When Bi3SbV4O16 (P2) is calculated with HSE06 (remark: doubtful: the cell and its end members may not have kept one structure), the energy of mixing ΔE_mix (reference states: BiVO4 and SbVO4, both in space group Pbcn) is 1.444 meV per atom.